Calculated properties

optPBE-vdW run on scandium zinc germanide ScZn2Ge (P4/mmm), neutral H interstitial (H_i), 32-atom cell, from the pure elements (remark: doubtful: it includes the strain energy of another functional's geometry) finished: E_form = 0.45 eV
PBEsol run on thallium aluminum fluoride TlAlF4 (C2/c), neutral missing Al atom (v_Al), 24-atom cell, from the pure elements finished: E_form = 11.36 eV
r2SCAN run on YGa3 intermetallic (C2/m), neutral He interstitial (He_i), 36-atom cell, Y-rich finished: E_form = 2.61 eV
rVV10 run on Ga6Te3Se2S (Cm), neutral missing Ga atom (v_Ga) (site 2 of 6), 36-atom cell, from the pure elements finished: E_form = 1.95 eV
PBEsol run on CaMgLaAg intermetallic (P4mm), neutral missing Ca atom (v_Ca), 32-atom cell, from the pure elements finished: E_form = 1.39 eV
mBEEF run on YPdAl5 intermetallic (P4/mmm), neutral antisite Pd on the Al sublattice (Pd_Al) (12-fold site), 28-atom cell, from the pure elements (remark: doubtful: it includes the strain energy of another functional's geometry) finished: E_form = -1.62 eV
HSE06 run on NbPd6Cu intermetallic (P4/mmm), neutral missing Pd atom (v_Pd) (next to 4 Nb and 8 Pd), 32-atom cell, from the pure elements (remark: doubtful: it includes the strain energy of another functional's geometry) finished: E_form = 1.73 eV
N12 run on Sc2Co2Si (C2/m), neutral Co vacancy, 35-atom cell, from the pure elements (remark: doubtful: it includes the strain energy of another functional's geometry) finished: E_form = 1.85 eV
HSE06 run on gallium aluminum antimonide Ga2AlSb3 (Cm), neutral missing Sb atom (v_Sb) (next to 1 Al and 3 Ga), 36-atom cell, from the pure elements (remark: doubtful: it includes the strain energy of another functional's geometry) finished: E_form = 3.50 eV
PBEsol run on CaRu2BGe2 (P4/mmm), neutral antisite Ca on the Ru sublattice (Ca_Ru), 24-atom cell, from the pure elements finished: E_form = 2.63 eV
PBEsol run on ordered Cd0.75Zn0.25S0.5Te0.5 (Pmm2), neutral missing Cd atom (v_Cd) (next to 4 Te), 32-atom cell, from the pure elements finished: E_form = 2.00 eV
MACE-MPA-0 (machine-learned potential) run on Sr2CaI6, neutral I vacancy (next to 3 Sr) in a sheet, 45-atom cell, from the pure elements finished: E_form = 3.13 eV
HSE06 run on PdCuSn4 intermetallic (Fmmm), neutral antisite Cu on the Sn sublattice (Cu_Sn), 24-atom cell, from the pure elements (remark: doubtful: it includes the strain energy of another functional's geometry) finished: E_form = 0.09 eV
LDA run on ordered In0.25Ga0.75As0.75Sb0.25 (R3m), neutral missing Sb atom (v_Sb), 32-atom cell, from the pure elements (remark: doubtful: it includes the strain energy of another functional's geometry) finished: E_form = 1.08 eV
LDA run on ordered InP0.375As0.125Sb0.5 (Pm), neutral missing In atom (v_In) (site 7 of 8), 32-atom cell, from the pure elements (remark: doubtful: it includes the strain energy of another functional's geometry) finished: E_form = 3.17 eV
r2SCAN+rVV10 run on La6IrCoPt2 (R3), neutral Pt interstitial, 30-atom cell, from the pure elements finished: E_form = -2.04 eV
optB86b-vdW run on CsRbHgF6 (P3m1), neutral Rb interstitial, 27-atom cell, from the pure elements (remark: doubtful: it includes the strain energy of another functional's geometry) finished: E_form = -3.56 eV
r2SCAN+SOC run on ordered Mg0.4Cd0.6S0.6Te0.4 (Cm), neutral missing Te atom (v_Te) (next to 1 Cd and 3 Mg), 30-atom cell, from the pure elements (remark: doubtful: it includes the strain energy of another functional's geometry) finished: E_form = 3.30 eV
HSE06 run on Ca4Pd2Au intermetallic (R-3m), neutral antisite Au on the Pd sublattice (Au_Pd), 28-atom cell, from the pure elements (remark: doubtful: it includes the strain energy of another functional's geometry) finished: E_form = 0.10 eV
PBEsol run on calcium platinum palladium silicide Ca2Pt3PdSi4 (C222), neutral Si self-interstitial (Si_i), 30-atom cell, from the pure elements (remark: doubtful) finished: E_form = 2.03 eV
r2SCAN run on strontium copper arsenide Sr2Cu6As5 (I4/mmm), neutral missing Cu atom (v_Cu) (4-fold site), 26-atom cell, from the pure elements finished: E_form = -0.09 eV
PET-MAD-S 1.6 (machine-learned potential) run on ordered Cd0.25Hg0.5Zn0.25Te (P1), neutral missing Cd atom (v_Cd), 32-atom cell, from the pure elements finished: E_form = 2.20 eV
PET-OMat-S (machine-learned potential) run on TiPt2S2Se4 (P-3m1), neutral antisite Se on the S sublattice (Se_S), 36-atom cell, from the pure elements (remark: doubtful: it includes the strain energy of another functional's geometry) finished: E_form = 0.20 eV
HSE06 run on LiEuPSe4 (Ama2), neutral missing P atom (v_P), 28-atom cell, from the pure elements (remark: doubtful: it includes the strain energy of another functional's geometry) finished: E_form = 2.30 eV